First-principles data

compound; method; remark; result
polar dissociation of an isolated Rh(CO)(N2) molecule to Rh(N2)⁻ and CO⁺ by electron impact; r2SCAN-D4//ωB97X-D3(BJ); not checked against measurements; minimum energy thermochemically required for the reaction at 0 K 15.01 eV
gas-phase reaction Al(NEtMe)3 + H2O → Al(NEtMe)2(OH) + HNEtMe; r2SCAN-D4//PBE0-D3(BJ); not checked against measurements; reaction enthalpy at 298 K -56.4 kJ/mol